Simulation summary

formula, case, theory, remark, impurity segregation energy at the preferred site with respect to an interstitial position in bulk Mo (negative = exothermic) [eV]
N at the Σ5 symmetric tilt grain boundary with [001] tilt axis and (310) GB plane in bcc Mo, 0.78 nm² per solute atom, r2SCAN, this method missed its lab check, -1.88